Computed values

compound & space group & case & theory & result \\
\hline
Ti2VSe6 & C2/m & - & r2SCAN+rVV10 & average volume per atom 22.1 Å³/atom \\
Sc2Pd2In & P4/mbm & (110) surface, ending in Sc over Pd & r²SCAN & vacuum work function 3.26 eV \\